{"compound": "RuOF* → RuO* + F* on Ru(0001) precovered with 23.6 B/nm²", "system": "lateral cell area: 1.02 nm²", "method": "harmonic transition-state theory on rev-vdW-DF2", "remark": "this method missed its lab check on clean surfaces' barriers; a pose with a barely broken bond is lower; an adsorbed state may be short-lived; the layer has a lower arrangement that the search missed; the surface itself rearranges; the search may have missed a lower arrangement of the layer; only an estimate, as no saddle converged", "log10 of the forward rate constant in s⁻¹ (200 °C)": 12.0, "log10 of the forward rate constant in s⁻¹ (300 °C)": 12.1, "log10 of the forward rate constant in s⁻¹ (400 °C)": 12.2}
{"compound": "bond scission of adsorbed CH3C(C)N that gives CH3CC* and N* on molybdenum (321)", "method": "harmonic transition-state theory on optB88-vdW//rev-vdW-DF2", "remark": "the same calculation in rev-vdW-DF2 missed its lab check on barriers", "log10 of the forward rate constant in s⁻¹ (200 °C)": 3.8, "log10 of the forward rate constant in s⁻¹ (300 °C)": 5.4, "log10 of the forward rate constant in s⁻¹ (400 °C)": 6.5, "log10 of the backward rate constant in s⁻¹ (300 °C, per site at unit coverages)": -2.0}